DFT results

Task: estimate the DFT (r2SCAN) result for Fe3Ga (I4/mmm, No. 139).
Answer: spontaneous magnetization 1.81 T and electron spin polarisation at ε_F -30 %

Q: What does DFT (r2SCAN) give for SrN2 (C2/c)?
A: The shortest N–N distance is 1.25 Å and the d_NN(Sr–N) is 2.48 Å.

Task: estimate the r2SCAN+rVV10 result for C6H10Cu2N20 (P2_1/c, No. 14).
Answer: mean Bader basin volume V_Bader of Cu 9.9 Å³, mean Bader basin volume V_Bader of C 8.1 Å³, mean Bader basin volume V_Bader of N 12.9 Å³ and mean Bader basin volume V_Bader of H 6.0 Å³

Q: What does DFT (r2SCAN) give for Pd2Zn (P-3m1, No. 164)?
A: The Im ε_inter at ħω = 3 eV is 10 and the Im ε_inter at ħω = 5 eV is 5.0.

Task: estimate the hybrid DFT (HSE06) result for As2Br9Tl3 (Cm, No. 8).
Answer: calculated E_g 2.50 eV

Task: estimate the DFT (r2SCAN) result for double perovskite LiO6OsSm2 (remark: 4f levels left out; 4f moments left out).
Answer: bandgap pressure coefficient α_P -16.3 meV/GPa, calculated dE_g/d ln V 2.14 eV, calculated change in the smallest direct energy gap per unit volumetric strain 2.14 eV, volume dependence of the magnetic moment, ∂ln m/∂ln V 0.12 and hydrostatic bulk modulus 132 GPa

Task: estimate the r2SCAN+U result for SrCa3Mn3TiO12 (Amm2).
Answer: density 4.72 g/cm^3

Task: estimate the DFT (r2SCAN) result for VGa12Al6 (R-3).
Answer: 3d orbital population per V atom (occupied states) 4.2, DOS-weighted average of E − E_F over occupied V 3d states -1.65 eV, 4s orbital population per Ga atom (occupied states) 1.1, DOS-weighted average of E − E_F over occupied Ga 4s states -6.07 eV, 4p orbital population per Ga atom (occupied states) 2.0 and DOS-weighted average of E − E_F over occupied Ga 4p states -3.95 eV

Task: estimate the r2SCAN+rVV10 result for RbAuS (Cmcm).
Answer: effective mass of electrons 0.47 m0

Task: estimate the DFT (r2SCAN) result for Ba3LiNbO6 (R-3c, No. 167).
Answer: average volume per atom 16.1 Å³ per atom

Q: What does r2SCAN+rVV10 shifted to the HSE06 gap give for thallium tetrathiophosphate (Pnma, No. 62)?
A: The long-wavelength refractive index is 2.60, the ε_inf is 6.76, the refractive index n (λ = 589 nm) is 2.81, the double refraction at long wavelengths is 0.007, the Δn(589 nm) is 0.013 and the energy at which direct absorption first reaches 1 per micrometre is 2.99 eV.

Task: estimate the DFT (r2SCAN) result for BaGe2Mg2 (I4/mmm, No. 139).
Answer: Im ε_inter at ħω = 0.5 eV 8.6, Im ε_inter at ħω = 0.75 eV 11, Im ε_inter at ħω = 1 eV 10, Im ε_inter at ħω = 1.25 eV 19, Im ε_inter at ħω = 1.5 eV 17 and Im ε_inter at ħω = 2 eV 18

Q: What does r2SCAN+rVV10 give for C9H6S2 (P-1, No. 2)?
A: The C11 is 17.9 GPa, the C12 is 6.8 GPa, the C13 is 5.4 GPa, the C22 is 32.2 GPa, the C23 is 8.0 GPa and the C33 is 26.4 GPa.

Q: What does DFT (r2SCAN) give for O12ReSc6 (R-3, No. 148)?
A: The C11 is 258 GPa, the C12 is 149 GPa, the C13 is 120 GPa, the C33 is 317 GPa, the C44 is 97.9 GPa and the C14 is -21.7 GPa.

Task: estimate the r2SCAN shifted to the HSE06 gap result for CaO6PdSe (P312, No. 149).
Answer: refractive index perpendicular to the c axis at 589 nm 2.41 and index of refraction along c at a wavelength of 589 nm 2.07

Q: What does r2SCAN+rVV10 give for NiSe4V (Cm, No. 8)?
A: The calculated E_g is 0.00 eV.

Q: What does DFT (r2SCAN) give for Al3Sc2Zr (Imma, No. 74) (remark: metallic, and in good metals electrons carry most of the heat)?
A: The ratio of bulk to shear moduli (K/G) is 1.66, the P-wave velocity V_P is 6.57 km s⁻¹, the shear-wave speed c_s is 3.80 km s⁻¹, the Debye-averaged speed of sound is 4.21 km s⁻¹, the Θ_D is 468 K and the κ_min is 1.1 W m⁻¹ K⁻¹.

Task: estimate the DFT (r2SCAN) result for Ir12P7Sc2 (P-6, No. 174).
Answer: mean Bader basin volume V_Bader of Sc 10.3 Å³, mean Bader basin volume V_Bader of Ir 16.8 Å³ and mean Bader basin volume V_Bader of P 11.9 Å³

Task: estimate the DFT (r2SCAN) result for Bi4HfTi4 (I4/m, No. 87).
Answer: spontaneous magnetization 0.24 T and electron spin polarisation at ε_F 38 %

Q: What does r2SCAN+U shifted to the HSE06 gap give for MgInMoO4 (Imma)?
A: The refractive index n_a at 589 nm is 2.07, the real part of the refractive index for E ∥ b at 589 nm is 2.13 and the index of refraction along c at a wavelength of 589 nm is 2.06.

Q: What does DFT (r2SCAN) give for BaLaMg2Rh (P4/mmm)?
A: The Bader partial charge averaged over Ba sites is 0.86 e, the Bader partial charge averaged over La sites is 0.89 e, the Bader partial charge averaged over Mg sites is 0.91 e and the Bader partial charge averaged over Rh sites is -3.57 e.

Task: estimate the DFT (r2SCAN) result for Cu8SiS6 (Pmn21).
Answer: heat of formation -0.33 eV atom⁻¹

Q: What does r2SCAN+U give for MnZr2TaO8 (C2/m)?
A: The m*_DOS (electrons) is 2.0 m0, the effective density of states for electrons at T = 300 K is 7.2e+19 cm^-3, the energy separation to the next conduction band of the same spin is 2.13 eV, the opposite-spin CB edge relative to the overall CB minimum is 1.69 eV, the effective hole mass is 2.8 m0 and the valence band DOS mass is 3.2 m0.

Q: What does DFT (r2SCAN) give for Al2CCrTa3 (Fd-3m, No. 227)?
A: The local magnetic moment on Ta is -0.09 μ_B, the local magnetic moment on Cr is 2.31 μ_B and the local magnetic moment on C is -0.04 μ_B.